Simulation summary

1. monoclinic MgSrGe2O6 (space group C2/c): r2SCAN highest phonon frequency 893 cm-1, highest longitudinal phonon frequency at gamma 871 cm-1, mean phonon frequency 384 cm-1, Debye temperature of the mean phonon frequency 737 K, widest phonon gap 156 cm-1, zero point energy 71.4 meV/atom
2. orthorhombic CrMg2CaN4 (space group Pmn2_1): r2SCAN non-polar reference's energy above the crystal 211 meV/atom
3. rhombohedral ZrBaO3 (space group R-3c), p-type transport: HSE06 + spin-orbit coupling highest power factor over relaxation time (300 K) 36 ×10¹⁰ W/(m K² s), highest power factor over relaxation time (600 K) 67 ×10¹⁰ W/(m K² s), highest power factor over relaxation time (900 K) 85 ×10¹⁰ W/(m K² s)
4. tetragonal Hf5Ba6S16 (space group I4/mmm): r²SCAN + spin-orbit coupling (remark: The undoped crystal's own electrons and holes change the coefficient by 10 μV/K or more up to 10¹⁹ per cm³ at 900 K, and the second set's often at heavier doping and lower temperature too. Those values, of which some even have their sign reversed, hang on the gap, and on giving electrons and holes the same relaxation time. r2SCAN usually makes a gap too narrow. HSE06 gives these bands a gap of 1.32 eV) undoped carriers of each sign (600 K) 2.3e+16 per cm³, undoped carriers of each sign (900 K) 6.5e+17 per cm³